First-principles data

At the PBEsol level, MgHfSiO5 (C2/c, no. 15) (remark: doubtful) shows a mh* (harmonic average over directions) of 3.068 m0. At the r2SCAN level, Be4ZnSe5 (R3m, no. 160) shows a mh* (harmonic average over directions) of 0.473 m0.